Task: estimate the transition-state theory on r2SCAN+rVV10 result for the reaction O-H* + SiPh(OMe)3 → O-SiPh(OMe)2* + MeOH (SiPh(OMe)3 = trimethoxy(phenyl)silane) on methylated a-SiO2 representing SiOCH, with surface densities of 2.8 nm⁻² for Si-CH3 and 1.4 nm⁻² for OH (lateral cell area 1.45 nm², under 10 Pa of gas) (remark: this method missed its lab check on sticking probabilities; one patch of a glass that a learned potential made; the slab may have a lower form).
Answer: Arrhenius activation energy for reaction from the adsorbed state (250 °C) 1.22 eV, log₁₀ of the Arrhenius prefactor for the surface reaction starting from the adsorbed state, in s⁻¹, at 250 °C 11.3, log10(k/s⁻¹) from the adsorbed state at 250 °C -0.4, log10 of the reverse rate constant in s⁻¹ at 250 °C -0.6 and log10 of the reactive sticking probability at 250 °C -10.3